DFT results

* acetic acid adsorbed on hydroxylated α-Al2O3(0001), with 5.1 terminal OH and 5.1 bridging OH per nm², coverage 0.73 per nm², intact: r²SCAN+rVV10 (remark: a bond of the surface opens) net Bader charge on the adsorbate -0.05 e, vacuum level shift on adsorption -0.92 eV
* Ta (Im$\bar{3}$m), kink in the [001]-oriented step on the (110) surface, calculated on vicinal (10 5 $\bar{1}$) with 7.0 Å wide terraces and a kink–kink distance of 8.2 Å, no reconstruction: r²SCAN+rVV10 on rescaled PBEsol geometries (remark: this method missed its lab check) kink formation energy 301 meV, mean distance between thermal kinks (estimated at 25 °C for independent kinks) 20000 nm, mean distance between thermal kinks (estimated at 200 °C for independent kinks) 270 nm, mean distance between thermal kinks (estimated at 400 °C for independent kinks) 30 nm
* the intermediate in the aqueous cleavage of the Ge-Ge bond of GeH(GeH3)2-GeH3 (a cluster model of germanium) by HF with H3O⁺, 3 further explicit waters, etchant at 1 mol/L, its parts already together, dissociative path; at this point: with the bond broken and nothing in its place: ωB97M-V/SMD//B3LYP-D4 Ge-Ge Wiberg bond order (bond to the leaving group) 0.19, intrinsic atomic orbital charge on the central Ge 0.36 e, intrinsic atomic orbital charge on the leaving Ge 0.64 e
* Ge(111), with one Br on each top Ge atom, etch step (*Ge)2GeBr2 + H2O(g) → (*Ge)GeBr2(OH) + *GeH (H2O breaking the Ge-Ge back bond; once the site has reacted with 1 Br2), 1.25 nm² cell: r²SCAN+rVV10 (remark: an adsorbed atom starts beneath the surface; includes the strain of a crowded layer; other bonds change too; the saddle covers only a later part of the step) zero-point correction to the activation barrier (from the start of the path) -0.13 eV, zero-point correction to the transition-state energy (relative to the separated reactants) -0.09 eV
* cubic Sc2O3 (Ia-3), vacancy of Sc, on the Sc site with 6 O neighbours at a mean 2.12 Å, net spin 1 μB at charge +2 and 0 μB at charge +1: r2SCAN (remark: the same atoms are lower as another defect; the spin is unsure; may be a broken-symmetry spin state; such values missed their lab check) effective phonon energy (charge +2, along the +2/+1 configuration coordinate) 36 meV, relaxation energy (charge +1, from the geometry of charge +2) 0.81 eV, Huang Rhys factor (charge +1, from the geometry of charge +2) 15, effective phonon energy (charge +1, along the +2/+1 configuration coordinate) 44 meV, emission width at 0 K (electron capture at charge +2) 0.46 eV
* N3 Nb4 (I4/mmm), vacancy-assisted Bi migration, substituting for Nb, as a complex with a vacant Nb site: r2SCAN Bader charge of Bi (in the lowest state) -0.19 e, magnetic moment of Bi (in the lowest state) 0 μB, relaxation volume (in the lowest state) 2.7 Å³, shortest Bi-Nb distance (in the lowest state) 2.77 Å, shortest Bi-N distance (in the lowest state) 2.87 Å
* polar Pca2₁ Hf$_{0.5}$Zr$_{0.5}$O$_2$ with cation-site fractions of 6.25% Al and 6.25% Ta, (001)-oriented film at -2% epitaxial strain, biaxial, one Hf$_{14}$Zr$_{14}$Al$_2$Ta$_2$O$_{64}$ special quasirandom structure, uniform switching through the t-phase: PBEsol (remark: the same calculation in r2SCAN+rVV10 missed its lab check; the tetragonal structure is distorted; real films switch at far lower fields) intrinsic coercive field from the path's steepest slope (forward) 14.9 MV/cm, intrinsic coercive field from the path's steepest slope (backward) 17.9 MV/cm
* Si, Ga$_{Si}$-Se$_{Si}$, charge 0, spin 1/2, about C3v symmetry, nucleus: Ga with 3 Si at 2.38 Å and 1 Se at 2.63 Å, part of the defect, 4.11 Å from the atom with the most spin: DD-PBE0 on HSE06 geometries (remark: probably depends on the cell's size) net spin on the atom (in its Voronoi cell) 0.026 electrons